r2SCAN+rVV10 run on Ba₆IrO₂ (C2/m) finished: interlayer binding energy without relaxation of the isolated layer = 29.9 meV/Å^2, interlayer distance in the bulk crystal = 6.59 Å, shortest interlayer contact = 4.62 Å
r2SCAN+rVV10 run on La₆PS₅ (131) surface (C2/m), La₆PS₅ termination above La₆PS₅ finished: isotropic surface stress f (tensile positive) = 1.2 N/m
r2SCAN+rVV10 with HSE06 band edges run on WZ InP, P monovacancy, in the growth that favours it most (remark: further charges may be stable) finished: E_f(q = +3, E_F = E_VBM) = 1.42 eV, E_f(q = +2, E_F = E_VBM) = 1.51 eV, E_f(q = +1, E_F = E_VBM) = 1.33 eV, E_f(q = 0, E_F = E_VBM) = 2.27 eV, E_f(q = -1, E_F = E_VBM) = 3.14 eV, E_f(q = -2, E_F = E_VBM) = 4.85 eV
HSE06 run on rutile GeO2 (P42/mnm), vacancy of Ge next to interstitial H (remark: the host may rearrange around v_Ge–H_i(0); v_Ge–H_i can rearrange into a lower defect) finished: magnetic moment (q = 0) = 1 μB